Computed values

Calculations on Ir₃Pd₃Ge₂Si (P-6, #174) with PBEsol+DMFT yield a long-time d-shell moment in the paramagnet (maximum over sites) of 0.025 μB, a maximum instantaneous local moment of a d shell of 0.754 μB and a QP mass enhancement of 1.018.
Calculations on FeRu3Al4 (P4/mmm) (on the lattice of FeNi3Al4) with PBEsol+DMFT yield a long-time d-shell moment in the paramagnet (maximum over sites) of 0.713 μB, a maximum instantaneous local moment of a d shell of 1.773 μB and a QP mass enhancement of 1.497.
With PBEsol+DMFT, we obtain for Ti2ZnGa (P4/mmm) a long-time d-shell moment in the paramagnet (maximum over sites) of 0.359 μB, a maximum instantaneous local moment of a d shell of 1.694 μB and a QP mass enhancement of 1.395.
With PBEsol+DMFT, we obtain for PdRuF₆ (R-3, #148) (+1% biaxial strain in the (0001) plane, other dimensions held) a long-time d-shell moment in the paramagnet (maximum over sites) of 1.875 μB and a maximum instantaneous local moment of a d shell of 2.085 μB.